We ran AM05 on lead niobate [No. 12] and found that its hole mass (harmonic mean over directions) is 0.723 m_e.
When La₂HfZrO₇ [No. 8] is calculated with r2SCAN meta-GGA (remark: doubtful), the hole mass (harmonic mean over directions) is 1.745 m_e.
We ran rVV10 on Sn₆SiS₂O₆ [No. 160] (remark: doubtful) and found that its hole mass (harmonic mean over directions) is 1.289 m_e.
We ran rVV10 on ordered MoSe₀.₂₅Te₁.₇₅ [No. 8] and found that its hole mass (harmonic mean over directions) is 1.760 m_e.
When CsKLi₂ZrTe₄ [No. 3] is calculated with r2SCAN meta-GGA, the hole mass (harmonic mean over directions) is 0.746 m_e.
We ran r2SCAN meta-GGA on ordered Na₂AgBr₀.₅Cl₂.₅ [No. 65] and found that its hole mass (harmonic mean over directions) is 0.657 m_e, its highest zone-centre vibration of the computed cell is 189.0 cm⁻¹ and its energy of mixing from Na2AgCl3 and Na2AgBr3 in the I4/mmm structure is -3.444 meV/atom.
When RbAgCl₂ [No. 129] is calculated with mBJ, the hole mass (harmonic mean over directions) is 2.598 m_e.
We ran BEEF-vdW on dicalcium diphosphate [No. 12] and found that its hole mass (harmonic mean over directions) is 2.759 m_e, its shear modulus (Hill average) is 43.92 GPa, its Young's modulus (Hill average) is 112.5 GPa, its Poisson's ratio (Hill average) is 0.281 and its longitudinal speed of sound in a polycrystal is 7.143 km/s.
When CsRbGa2S4 [C2] is calculated with r2SCAN meta-GGA, the hole mass (harmonic mean over directions) is 1.986 m_e and the highest zone-centre vibration of the computed cell is 390.4 cm⁻¹.
When K₂LiSb [No. 216] is calculated with TASK, the hole mass (harmonic mean over directions) is 0.654 m_e.
We ran r2SCAN meta-GGA on Sn2BiNbO6 [R3] and found that its hole mass (harmonic mean over directions) is 0.614 m_e.
We ran GGA-PBEsol on LaYNb₂O₈ [No. 82] (remark: doubtful) and found that its hole mass (harmonic mean over directions) is 1.876 m_e.